Task: estimate the PET-OMAD-S+D3(BJ) (machine-learned potential) result for Li2Nb2Se3S (P3m1) (-3% uniaxial strain along [11-20]).
Answer: volume 15.9 Å³ per atom

Task: estimate the SevenNet-0+D3(BJ) (machine-learned potential) result for Ba₃Sr₂N₂S₂ (No. 8).
Answer: polycrystalline transverse sound velocity 1.832 km/s and Debye temperature derived from elastic moduli 199.1 K